We ran HSE on Te substituting for Br in NaIBr2 (P63/mmc) (on 1 of 16 sublattice sites) (remark: doubtful: it includes the strain energy of another functional's geometry) and found that its substitutional energy is 1.92 eV. When Cs3GaAs2 (C2/c) is calculated with r²SCAN+D3(BJ), the calculated band gap is 1.52 eV. We ran r²SCAN on Sb substituting for Sn in CaLaPt4Sn2 (P-6m2) (1 in 8) and found that its a-axis length is 4.573 Å, its cell length c is 9.402 Å, its ⟨dNN⟩ (dopant site, 6-fold coordination) is 2.762 Å and its atomic volume change ΔΩ/Ω0 is 0.088 %. We ran HSE on a (110) surface slab of PdNi4 (slab thickness ca. 9 Å, Miller indices {100} in the underlying cubic lattice, Au substitution at the outermost Pd positions) (remark: doubtful: the run may have ended in a false, metastable or unconverged electronic or spin state) and found that its work function is 4.57 eV.